DFT results

K2SO3 (P-3m1, No. 164) by r2SCAN+rVV10 => compression modulus 37 GPa
TlBiPo2 (P63/mmc, No. 194) by r2SCAN+rVV10 => compression modulus 33 GPa
Re3Rh (P63/mmc, No. 194) by DFT-r2SCAN => compression modulus 355 GPa
Mg4MoO3N2 (P63/mmc, No. 194) by DFT-r2SCAN => compression modulus 206 GPa
BeAl2TiO6 (P-1, No. 2) by DFT-r2SCAN => compression modulus 227 GPa
LiBeN (P21/c, No. 14) by DFT-r2SCAN => compression modulus 100 GPa
Rh2Te (Pnma, No. 62) by DFT-PBE => compression modulus 153 GPa
Bi6Cr2O15 (Ccc2) by r2SCAN+rVV10 => compression modulus 44 GPa